Zr$_4$C$_3$P(11$\bar{2}$0) surface [R$\bar{3}$m], 5.1 Å film by vdW-DF-cx => electron work function 3.30 eV